{"formula": "LiCa4P3N6", "sg": "Im-3m, No. 229", "xc": "SevenNet-0 (machine-learned potential)", "formation energy [eV/atom]": -0.70}
{"formula": "Co2Ni3Ag", "sg": "P4/mmm", "case": "+1.5% biaxial strain in the (001) plane", "xc": "MGGAC", "density of states within about 0.2 eV of the Fermi level [states/eV per atom]": 0.896, "spin polarisation near the Fermi level [%]": -69.18, "largest spin moment on one atom [μB]": 2.027}
{"formula": "Y8Ru2CoNi", "sg": "P422, No. 89", "xc": "HSE03", "calculated band gap [eV]": 0.00}
{"formula": "MgBeC4", "sg": "Cmmm, No. 65", "xc": "HSE12", "calculated smallest direct gap [eV]": 4.003}
{"formula": "Cs3SeO4H", "sg": "P-43m, No. 215", "xc": "GGA-PBEsol", "calculated band gap [eV]": 1.68}
{"formula": "Mg7Se3Te4", "sg": "R3m, No. 160", "xc": "HSE06 hybrid DFT", "mean electron effective mass [m_e]": 0.22}
{"formula": "Ba2IrNiO6", "sg": "Fm-3m", "case": "+2% biaxial strain in the (001) plane", "xc": "r2SCAN meta-GGA", "volume [Å³/atom]": 13.3}
{"formula": "Ni2AgGe", "sg": "P4/mmm, No. 123", "xc": "r2SCAN meta-GGA", "density of states within about 0.2 eV of the Fermi level [states/eV per atom]": 0.682, "mean Fermi velocity [10⁵ m/s]": 3.328}
{"formula": "cuprite Cu2O", "case": "+2.25% uniaxial strain along [111], other dimensions held", "xc": "r2SCAN meta-GGA", "calculated smallest direct gap [eV]": 0.720, "expt.": "unstrained Cu2O (Pn-3m): band gap = 2.17 eV (300 K, direct)"}
{"formula": "CeNI", "sg": "P4/nmm, No. 129", "xc": "rVV10", "remark": "doubtful", "mean electron effective mass [m_e]": 7.66}
{"formula": "K2CaH3F", "sg": "Immm, No. 71", "xc": "GGA-PBEsol", "mean electron effective mass [m_e]": 0.74}
{"formula": "Ag2CaSnS4", "sg": "I-42m, No. 121", "xc": "SevenNet-0+D3(BJ) (machine-learned potential)", "remark": "doubtful: it relaxed to a cell whose proportions differ from the given one's by over 8%", "volume [Å³/atom]": 24.7}